DFT results

Formula	Symmetry	Case	Method	Remark	Result
trigonal Hf2VNbN4	P3m1	keeping the Hf2TaNbN4 lattice	AM05	-	DOS within ~0.2 eV of EF 0.401 states/eV per atom
orthorhombic Sc3AlO	Pmmm	-	r2SCAN	-	DOS within ~0.2 eV of EF 0.533 states/eV per atom; Drude ħω_p (rms average over x, y and z) 3.435 eV; (ρλ)_avg over directions 16.48 10⁻¹⁶ Ω m²
cubic Ni2CoGa	F-43m	-	r2SCAN	-	DOS within ~0.2 eV of EF 0.830 states/eV per atom; average band velocity magnitude at EF 3.589 10⁵ m/s; degree of spin polarisation around EF -56.65 %; largest local magnetic moment (spin contribution) 1.755 Bohr magnetons
orthorhombic BaIn2	Imma	-	rev-vdW-DF2	-	DOS within ~0.2 eV of EF 0.229 states/eV per atom
tetragonal V2CuAl	I4/mmm	-	r2SCAN	-	DOS within ~0.2 eV of EF 0.666 states/eV per atom; average band velocity magnitude at EF 3.761 10⁵ m/s; Drude ħω_p (rms average over x, y and z) 4.944 eV; ωp (basal plane) 5.595 eV; intraband plasma frequency ωp (E ∥ c) 3.274 eV; (ρλ)_avg over directions 9.270 10⁻¹⁶ Ω m²
Mg2Pt6C	Fm-3m	-	r2SCAN	-	DOS within ~0.2 eV of EF 0.097 states/eV per atom
hexagonal Zr2S	P63/mmc	under uniaxial strain of +1.5% in the [0001] direction	r2SCAN	-	DOS within ~0.2 eV of EF 0.429 states/eV per atom; strain energy Es 3.219 meV atom⁻¹; σ (uniaxial, tension positive) 3.242 GPa
VW2N3	R32	-	MS-PBEl	-	DOS within ~0.2 eV of EF 0.514 states/eV per atom
A15 Cr3Pt	-	-	LDA	-	DOS within ~0.2 eV of EF 1.423 states/eV per atom
FeRhPt4	Amm2	on the lattice of FeRhNi4	HISS	-	DOS within ~0.2 eV of EF 0.276 states/eV per atom; degree of spin polarisation around EF -34.24 %; largest local magnetic moment (spin contribution) 3.597 Bohr magnetons
tetragonal Ni2AuAl	P4/mmm	-	PBEsol	doubtful: the average over energy may be far from the value at the Fermi level itself, and can even change the other way	DOS within ~0.2 eV of EF 0.395 states/eV per atom; average band velocity magnitude at EF 2.457 10⁵ m/s
tetragonal MoCu2	I4/mmm	keeping the NbCu2 lattice	r2SCAN	-	DOS within ~0.2 eV of EF 0.645 states/eV per atom; average band velocity magnitude at EF 5.025 10⁵ m/s; Drude ħω_p (rms average over x, y and z) 6.399 eV; ωp (basal plane) 7.127 eV; intraband plasma frequency ωp (E ∥ c) 4.610 eV; (ρλ)_avg over directions 7.420 10⁻¹⁶ Ω m²